Computed values

Formula & Case & Theory & Remark & Result \\
\hline
amorphous Si3N4 with 4.3×10¹⁴ cm⁻² NH2 and 4.3×10¹⁴ cm⁻² NH & butyl(dimethylamino)dimethylsilane adsorbed, supercell area 2.33 nm², p_gas = 10 Pa & transition-state theory on ωB97M-V//r2SCAN+rVV10 & not checked against measurements; one patch of a glass that a learned potential made; the slab has a lower form & log10(equilibrium coverage) of the molecularly adsorbed species at 250 °C, as a fraction of sites and with reactions neglected -6.7 \\
amorphous SiO2 surface bearing 4.1 OH groups per nm² & tetrakis(tert-butoxo)hafnium adsorbed on a full inhibitor layer of trimethoxy(propyl)silane (bound by Si(nPr)(OMe)3 + H* → SiC5H13O2* + CH4O; 2.8 per nm²), less one molecule per cell,, supercell area 1.45 nm², p_gas = 10 Pa & transition-state theory on r2SCAN+rVV10 & not checked against measurements; crowded by its periodic images; one patch of a glass that a learned potential made; the slab has a lower form; with estimated vibrations & log10(equilibrium coverage) of the molecularly adsorbed species at 250 °C, as a fraction of sites and with reactions neglected -8.2 \\
bare W(110) surface & bis(ethylbenzene)molybdenum adsorbed on a full inhibitor layer of ethanol (bound by EtOH → C2H5O* + ½ H2; 6.7 per nm²), less one molecule per cell,, supercell area 1.48 nm², p_gas = 10 Pa & transition-state theory on r2SCAN+rVV10 & not checked against measurements; a better pose may have been missed; the reference layer relaxed to a lower form; with estimated vibrations & log10(equilibrium coverage) of the molecularly adsorbed species at 250 °C, as a fraction of sites and with reactions neglected -10.5 \\
amorphous Al2O3 surface bearing 7.2 OH groups per nm² & MoO2Cl2 adsorbed on a full inhibitor layer of phenol (bound by phenol + OH* → C6H5O* + H2O; 3.6 per nm²), supercell area 1.11 nm², p_gas = 10 Pa & transition-state theory on r2SCAN+rVV10 & not checked against measurements; one patch of a glass that a learned potential made; the slab has a lower form; with estimated vibrations & log10(equilibrium coverage) of the molecularly adsorbed species at 400 °C, as a fraction of sites and with reactions neglected -8.9 \\
bare Ru(0001) surface & TiCl4 adsorbed on a full inhibitor layer of (dimethylamino)trimethylsilane (bound by SiMe3(NMe2) → SiC5H14N* + ½ H2; 1.9 per nm²), less one molecule per cell,, supercell area 1.57 nm², p_gas = 10 Pa & transition-state theory on rev-vdW-DF2//r2SCAN+rVV10 & not checked against measurements; with estimated vibrations & log10(equilibrium coverage) of the molecularly adsorbed species at 250 °C, as a fraction of sites and with reactions neglected 0.0 \\
bare Mo(110) surface & MoO2Cl2 adsorbed on a full inhibitor layer of acetylacetone (enol) (bound by Hacac → C5H7O2* + ½ H2; 3.3 per nm²), less one molecule per cell,, supercell area 1.54 nm², p_gas = 10 Pa & transition-state theory on rev-vdW-DF2//r2SCAN+rVV10 & not checked against measurements; its electronic state is in doubt; with estimated vibrations & log10(equilibrium coverage) of the molecularly adsorbed species at 400 °C, as a fraction of sites and with reactions neglected 0.0 \\
TiN (100), bare & MoO2Br2 adsorbed on a full inhibitor layer of aniline (bound by aniline → C6H6N* + ½ H2; 4.5 per nm²), supercell area 1.78 nm², p_gas = 10 Pa & transition-state theory on r2SCAN+rVV10 & not checked against measurements; it binds more strongly between the inhibitors; its electronic state is in doubt; with estimated vibrations & log10(equilibrium coverage) of the molecularly adsorbed species at 400 °C, as a fraction of sites and with reactions neglected -10.7 \\
amorphous TiO2 surface bearing 4.1 OH groups per nm² & TiCl4 adsorbed on a full inhibitor layer of acetic acid (bound by AcOH + OH* → C2H3O2* + H2O; 4.1 per nm²), less one molecule per cell,, supercell area 1.46 nm², p_gas = 10 Pa & transition-state theory on r2SCAN+rVV10 & not checked against measurements; one patch of a glass that a learned potential made; with estimated vibrations & log10(equilibrium coverage) of the molecularly adsorbed species at 250 °C, as a fraction of sites and with reactions neglected -5.5 \\
H-terminated Si(100)-(2×1), one H per surface dimer atom & Si3H8 adsorbed, supercell area 1.18 nm², p_gas = 10 Pa & transition-state theory on optB88-vdW//r2SCAN+rVV10 & not checked against measurements & log10(equilibrium coverage) of the molecularly adsorbed species at 250 °C, as a fraction of sites and with reactions neglected -7.9 \\
bare Cu(111) & HfI4 adsorbed on a full inhibitor layer of pyridine (bound by pyridine → C5H4N* + ½ H2; 4.7 per nm²), less one molecule per cell,, 1.48 nm² cell, gas at 10 Pa & transition-state theory on rev-vdW-DF2//r2SCAN+rVV10 & not checked against measurements; the inhibitors move aside, over an unknown barrier; with estimated vibrations & log10(equilibrium coverage) of the molecularly adsorbed species at 250 °C, as a fraction of sites and with reactions neglected -4.0 \\
amorphous HfO2 with 6.7 OH per nm² & tetrakis(dimethylamido)hafnium adsorbed on a full inhibitor layer of ethanol (bound by EtOH + OH* → C2H5O* + H2O; 5.9 per nm²), 1.19 nm² cell, gas at 10 Pa & transition-state theory on HSE06-D3(BJ)//r2SCAN+rVV10 & not checked against measurements; one patch of a glass that a learned potential made; with estimated vibrations & log10(equilibrium coverage) of the molecularly adsorbed species at 250 °C, as a fraction of sites and with reactions neglected -7.3 \\
bare TiSi2(001) in the C54 phase & MoO2Cl2 adsorbed on a full inhibitor layer of trimethoxy(propyl)silane (bound by Si(nPr)(OMe)3 → SiC5H13O2* + CH3O*; 1.3 per nm²), supercell area 1.57 nm², p_gas = 10 Pa & transition-state theory on rev-vdW-DF2//r2SCAN+rVV10 & not checked against measurements; the slab has a lower form; with estimated vibrations & log10(equilibrium coverage) of the molecularly adsorbed species at 400 °C, as a fraction of sites and with reactions neglected 0.0 \\